| formula | symmetry | system | method | result |
|---|---|---|---|---|
| V8Ni7Rh | Imm2 | - | PET-OMat-S (machine-learned potential) | energy of formation -0.2 eV per atom |
| Ti2V2AlN3 | P63/mmc | S substituting for N (next to 6 Ti), 16.7% S | GGA-PBEsol | density of states within about 0.4 eV of the Fermi level 0.598 states/eV per atom |